## fluorinated α-Al2O3(0001) with 15.3×10¹⁴ F/cm², ligand transfer F* + SiFCl3 → Cl* + SiF2Cl2, which hands Cl to a top Al atom (originally bonded to 3 O and 3 F), 1.37 nm^2 surface supercell
RPBE//r2SCAN+rVV10 results
remark: r2SCAN+rVV10 missed its lab check on barriers; a surface atom is also pulled from its site
activation barrier relative to the adsorbed state: 3.65 eV
energy of the TS referenced to the separated reactants: 3.83 eV
reverse barrier from the adsorbed products: 1.56 eV
overall energy barrier, desorption included (largest energy rise from any state to any later state): 3.83 eV

## otherwise H-passivated Si(001)-2×1 surface with rebonded SB steps, reaction C2H4(g) → C2H4* (addition to dangling bonds; one C atom bonds to each site) at the two atoms of the upper terrace's last dimer (bare Si and bare Si), periodic surface cell, 4.73 nm²
r2SCAN+rVV10 results
remark: this method missed its lab check on barriers
activation barrier relative to the adsorbed state: 0.01 eV
apparent barrier referenced to separated reactants: -0.49 eV
E_a,rev: 1.88 eV